Calculated properties

Compound	Symmetry	Functional	Bulk modulus [GPa]
VNiGe	Pnma	r2SCAN meta-GGA	156